Within PET-OMAD-S (machine-learned potential), ordered YAlSi0.5Ge0.5 in C2/m (superlattice with 2/2 periodicity) is found to have a heat of formation of -0.70 eV/atom. AgNaCl2 in P4/nmm (superlattice with 2/2 periodicity) was studied in PET-MAD-S 1.6+D3(BJ) (machine-learned potential), where its heat of formation equals -1.42 eV/atom.